Computed values

| Crystal | Case | Method | Remark | Result |
|---|---|---|---|---|
| Ge on In's site with added H near the interface of amorphous Al2O3 on bixbyite In2O3(001) | 3.7 Å into the bixbyite In2O3 from interface 1 | HISS | one site in one model; not checked against measurements | H binding energy Eb (vs. free atom, EF at the bixbyite In₂O₃ VBM, positive = bound) 5.33 eV; energy released on binding a free H atom with the Fermi level in the middle of the band gap of bixbyite In₂O₃ 3.56 eV; energy released on binding a free H atom with the Fermi level at the bottom of the conduction band of bixbyite In₂O₃ 1.78 eV |
| O vacancy with added H near the amorphous SiO₂/amorphous InGaZnO₄ interface (model 2) | 6.6 Å into the amorphous InGaZnO4 from interface 1 | HISS | one site in one model; a nearby site is lower; a lower state of another sort isn't counted; a lower structure may be missing; the passivant doesn't stay bonded at the defect; includes a wider rearrangement of the stack; its depth differs with its charge; not checked against measurements | binding energy with respect to atomic H (positive = exothermic binding) at EF = EV of amorphous InGaZnO₄ 7.85 eV; energy released on binding a free H atom, with the Fermi level at mid-gap of amorphous InGaZnO₄ 6.07 eV |
| Al substituting for Zn, with H added, near the a-HfO₂/a-InGaZn₄O₇ interface | 0.1 Å into the amorphous InGaZn4O7 from interface 1 | HSE06 | one site in one model; not checked against measurements | binding energy with respect to atomic H (positive = exothermic binding) at EF = EV of amorphous InGaZn₄O₇ 5.31 eV; energy released on binding a free H atom, with the Fermi level at mid-gap of amorphous InGaZn₄O₇ 4.08 eV; binding energy with respect to atomic H (positive = exothermic binding) at EF = EC of amorphous InGaZn₄O₇ 2.84 eV |
| oxygen vacancy with incorporated hydrogen near the interface between amorphous HfO₂ and the amorphous InGa₃Zn₂O₈ beneath it | 1.4 Å into the amorphous InGa3Zn2O8 from interface 1 | HISS | one site in one model; includes a wider rearrangement of the stack; a lower structure may be missing; the passivant doesn't stay bonded at the defect; its depth differs with its charge; not checked against measurements | binding energy with respect to atomic H (positive = exothermic binding) at EF = EV of amorphous InGa₃Zn₂O₈ 6.05 eV; energy released on binding a free H atom, with the Fermi level at mid-gap of amorphous InGa₃Zn₂O₈ 4.14 eV |
| oxygen vacancy with added hydrogen near the interface between Al₂O₃ and (001) silicon | 0.2 Å into the amorphous Al2O3 from interface 1, the upper (001) face of Si against Al2O3 | HSE06 | one site in one model; its depth differs with its charge; not checked against measurements | energy gained on binding a free hydrogen atom when the Fermi level lies at the conduction band minimum of silicon 1.77 eV |
| oxygen vacancy with incorporated hydrogen near the interface between amorphous HfO₂ and the amorphous In₂O₃ beneath it | 0.6 Å into the amorphous In2O3 from interface 1 | HISS | one site in one model; the passivant doesn't stay bonded at the defect; includes a wider rearrangement of the stack; not checked against measurements | binding energy with respect to atomic H (positive = exothermic binding) at EF = EC of amorphous In₂O₃ 4.22 eV |
| Ge_3≡Ge• + H near the HfO₂/Ge(001) interface | 0.6 Å into the Ge from interface 2, the lower (001) face of Ge against HfO2 | r²SCAN | one site in one model; a lower structure may be missing; not checked against measurements | dissociation energy for release of a free H atom, defect charge q = 0 in both initial and final states 3.14 eV; BE relative to gas-phase atomic H (EF − EV = 0 in Ge, positive = favorable binding) 2.90 eV; binding energy Eb with respect to a free H atom (EF at Ge mid-gap, Eb > 0 if bound) 2.76 eV; energy gained on binding a free hydrogen atom when the Fermi level lies at the conduction band minimum of germanium 2.63 eV |
| N dangling bond (backed by three Ga) with added H near the interface of Al2O3 on GaN(0001) | 1.3 Å into the GaN from interface 2, the N face, (000-1), of GaN against Al2O3 | HISS | one site in one model; a lower structure may be missing; not checked against measurements | dissociation energy for release of a free H atom, defect charge q = 0 in both initial and final states 4.84 eV; hydrogen binding energy referenced to the free atom (Fermi energy at the GaN valence-band maximum, positive if favourable) 4.84 eV; H binding energy relative to the gas-phase atom (positive when bound, EF midway between the VBM and CBM of GaN) 4.60 eV; binding energy relative to an isolated H atom with the Fermi level at the conduction band minimum of GaN (positive = bound) 2.57 eV |